First-principles data

Q: What does DFT-HSE06 give for an O vacancy with added H near the interface of SiO2 on the polar faces of 4H-SiC (0.9 Å into a-SiO₂ from interface 1 (a-SiO₂ on Si-face (0001) 4H-SiC)) (remark: one site in one model; one charge is only metastable; the passivant doesn't stay bonded at the defect; this method missed its lab check)?
A: The +3/+1 trap level above the valence band edge of 4H-SiC is -0.35 eV and the +2/+1 trap level above the valence band edge of 4H-SiC is -1.52 eV.

Q: What does CCSD(T)//ωB97X-D3(BJ) give for the gas-phase ion-pair formation e⁻ + MgEt(NH2) → MgEt⁺ + NH2⁻ + e⁻ (remark: not checked against measurements)?
A: The thermochemical reaction threshold ΔE(0 K) is 9.30 eV.